DFT results

crystal & space group & method & volume per atom [Å³ per atom] \\
\hline
Fe12Cu2Al37 & Cm & r2SCAN & 14.1 \\